First-principles data

Calculations on holes in La3ZnAlS7 in P63 with HSE06 + SOC yield a thermoelectric power at 900 K and a carrier density of 1e+18 cm⁻³ of 704 μV/K, a thermoelectric power at 900 K and a carrier density of 1e+19 cm⁻³ of 506 μV/K, a thermoelectric power at 900 K and a carrier density of 1e+20 cm⁻³ of 310 μV/K and a thermoelectric power at 900 K and a carrier density of 1e+21 cm⁻³ of 130 μV/K. Calculations on negative charge carriers (e⁻) in Ag5AsSe4 in P1 with r2SCAN + SOC (remark: The undoped crystal's own electrons and holes change the coefficient by 10 μV/K or more up to 10¹⁸ per cm³ at 900 K, and the second set's often at heavier doping and lower temperature too. Those values hang on the gap, and on giving electrons and holes the same relaxation time. r2SCAN usually makes a gap too narrow. HSE06 gives these bands a gap of 1.52 eV) yield a thermoelectric power at 900 K and a carrier density of 1e+18 cm⁻³ of -622 μV/K, a thermoelectric power at 900 K and a carrier density of 1e+19 cm⁻³ of -452 μV/K, a thermoelectric power at 900 K and a carrier density of 1e+20 cm⁻³ of -265 μV/K and a thermoelectric power at 900 K and a carrier density of 1e+21 cm⁻³ of -114 μV/K. With HSE06 + SOC, we obtain for holes in Ti2FeNiSb2 in R3m a thermoelectric power at 900 K and a carrier density of 1e+18 cm⁻³ of 813 μV/K, a thermoelectric power at 900 K and a carrier density of 1e+19 cm⁻³ of 630 μV/K, a thermoelectric power at 900 K and a carrier density of 1e+20 cm⁻³ of 432 μV/K and a thermoelectric power at 900 K and a carrier density of 1e+21 cm⁻³ of 241 μV/K. Calculations on holes in alumina (Al2O3) in C2/m with HSE06 + SOC yield a thermoelectric power at 900 K and a carrier density of 1e+18 cm⁻³ of 768 μV/K, a thermoelectric power at 900 K and a carrier density of 1e+19 cm⁻³ of 570 μV/K, a thermoelectric power at 900 K and a carrier density of 1e+20 cm⁻³ of 372 μV/K and a thermoelectric power at 900 K and a carrier density of 1e+21 cm⁻³ of 179 μV/K. Calculations on holes in Ca2ZnAsN in P21/m with r2SCAN + SOC (remark: The undoped crystal's own electrons and holes change the coefficient by 10 μV/K or more up to 10¹⁸ per cm³ at 900 K, and the second set's often at heavier doping and lower temperature too. Those values hang on the gap, and on giving electrons and holes the same relaxation time. r2SCAN usually makes a gap too narrow. HSE06 gives these bands a gap of 1.45 eV) yield a thermoelectric power at 900 K and a carrier density of 1e+18 cm⁻³ of 541 μV/K, a thermoelectric power at 900 K and a carrier density of 1e+19 cm⁻³ of 380 μV/K, a thermoelectric power at 900 K and a carrier density of 1e+20 cm⁻³ of 197 μV/K and a thermoelectric power at 900 K and a carrier density of 1e+21 cm⁻³ of 61 μV/K. Calculations on negative charge carriers (e⁻) in ScSbTe3 in Pnma with r2SCAN + SOC (remark: The undoped crystal's own electrons and holes change the coefficient by 10 μV/K or more up to 10¹⁸ per cm³ at 600 K and up to 10¹⁹ at 900 K, and the second set's often at heavier doping and lower temperature too. Those values hang on the gap, and on giving electrons and holes the same relaxation time. r2SCAN usually makes a gap too narrow. HSE06 gives these bands a gap of 0.95 eV) yield a thermoelectric power at 900 K and a carrier density of 1e+18 cm⁻³ of -135 μV/K, a thermoelectric power at 900 K and a carrier density of 1e+19 cm⁻³ of -394 μV/K, a thermoelectric power at 900 K and a carrier density of 1e+20 cm⁻³ of -249 μV/K and a thermoelectric power at 900 K and a carrier density of 1e+21 cm⁻³ of -86 μV/K. With HSE06 + SOC, we obtain for negative charge carriers (e⁻) in 1T-zirconium ditelluride in P-3m1 a thermoelectric power at 900 K and a carrier density of 1e+18 cm⁻³ of -35 μV/K, a thermoelectric power at 900 K and a carrier density of 1e+19 cm⁻³ of -36 μV/K, a thermoelectric power at 900 K and a carrier density of 1e+20 cm⁻³ of -40 μV/K and a thermoelectric power at 900 K and a carrier density of 1e+21 cm⁻³ of -59 μV/K. With r2SCAN + SOC, we obtain for electrons in CaGa2TeO6 in C2/c a thermoelectric power at 900 K and a carrier density of 1e+18 cm⁻³ of -734 μV/K, a thermoelectric power at 900 K and a carrier density of 1e+19 cm⁻³ of -536 μV/K, a thermoelectric power at 900 K and a carrier density of 1e+20 cm⁻³ of -337 μV/K and a thermoelectric power at 900 K and a carrier density of 1e+21 cm⁻³ of -136 μV/K. Calculations on negative charge carriers (e⁻) in LaPdSbO6 in P-31c with HSE06 + SOC yield a thermoelectric power at 900 K and a carrier density of 1e+18 cm⁻³ of -802 μV/K, a thermoelectric power at 900 K and a carrier density of 1e+19 cm⁻³ of -604 μV/K, a thermoelectric power at 900 K and a carrier density of 1e+20 cm⁻³ of -405 μV/K and a thermoelectric power at 900 K and a carrier density of 1e+21 cm⁻³ of -205 μV/K. Calculations on negative charge carriers (e⁻) in T2-MgAl2C2 with r2SCAN + SOC yield a thermoelectric power at 900 K and a carrier density of 1e+18 cm⁻³ of -674 μV/K, a thermoelectric power at 900 K and a carrier density of 1e+19 cm⁻³ of -476 μV/K, a thermoelectric power at 900 K and a carrier density of 1e+20 cm⁻³ of -282 μV/K and a thermoelectric power at 900 K and a carrier density of 1e+21 cm⁻³ of -113 μV/K. Calculations on holes in SrZrV2O8 in P-3m1 with r2SCAN + SOC yield a thermoelectric power at 900 K and a carrier density of 1e+18 cm⁻³ of 801 μV/K, a thermoelectric power at 900 K and a carrier density of 1e+19 cm⁻³ of 603 μV/K, a thermoelectric power at 900 K and a carrier density of 1e+20 cm⁻³ of 406 μV/K and a thermoelectric power at 900 K and a carrier density of 1e+21 cm⁻³ of 222 μV/K. Calculations on electrons in SrAl2Ge2O8 in P-3 with HSE06 + SOC yield a thermoelectric power at 900 K and a carrier density of 1e+18 cm⁻³ of -532 μV/K, a thermoelectric power at 900 K and a carrier density of 1e+19 cm⁻³ of -335 μV/K and a thermoelectric power at 900 K and a carrier density of 1e+20 cm⁻³ of -154 μV/K. With r2SCAN + SOC, we obtain for negative charge carriers (e⁻) in tungsten sulfoselenide (WSeS) in P-3m1 (remark: The undoped crystal's own electrons and holes change the coefficient by 10 μV/K or more up to 10¹⁸ per cm³ at 900 K, and the second set's often at heavier doping and lower temperature too. Those values hang on the gap, and on giving electrons and holes the same relaxation time. r2SCAN usually makes a gap too narrow. HSE06 gives these bands a gap of 1.33 eV) a thermoelectric power at 900 K and a carrier density of 1e+18 cm⁻³ of -570 μV/K, a thermoelectric power at 900 K and a carrier density of 1e+19 cm⁻³ of -530 μV/K, a thermoelectric power at 900 K and a carrier density of 1e+20 cm⁻³ of -337 μV/K and a thermoelectric power at 900 K and a carrier density of 1e+21 cm⁻³ of -158 μV/K. Calculations on electrons in PdSe2O5 in C2/c with r2SCAN + SOC (remark: The undoped crystal's own electrons and holes change the coefficient by 10 μV/K or more up to 10¹⁸ per cm³ at 900 K, and the second set's often at heavier doping and lower temperature too. Those values hang on the gap, and on giving electrons and holes the same relaxation time. r2SCAN usually makes a gap too narrow. HSE06 gives these bands a gap of 2.84 eV) yield a thermoelectric power at 900 K and a carrier density of 1e+18 cm⁻³ of -561 μV/K, a thermoelectric power at 900 K and a carrier density of 1e+19 cm⁻³ of -546 μV/K, a thermoelectric power at 900 K and a carrier density of 1e+20 cm⁻³ of -350 μV/K and a thermoelectric power at 900 K and a carrier density of 1e+21 cm⁻³ of -150 μV/K. With r2SCAN + SOC, we obtain for electrons in Ag2Mo2O7 in P-1 a thermoelectric power at 900 K and a carrier density of 1e+18 cm⁻³ of -782 μV/K, a thermoelectric power at 900 K and a carrier density of 1e+19 cm⁻³ of -584 μV/K, a thermoelectric power at 900 K and a carrier density of 1e+20 cm⁻³ of -386 μV/K and a thermoelectric power at 900 K and a carrier density of 1e+21 cm⁻³ of -189 μV/K. Calculations on holes in Pt2Sc2O7 in Fd-3m with r2SCAN + SOC yield a thermoelectric power at 900 K and a carrier density of 1e+18 cm⁻³ of 837 μV/K, a thermoelectric power at 900 K and a carrier density of 1e+19 cm⁻³ of 639 μV/K, a thermoelectric power at 900 K and a carrier density of 1e+20 cm⁻³ of 440 μV/K and a thermoelectric power at 900 K and a carrier density of 1e+21 cm⁻³ of 241 μV/K.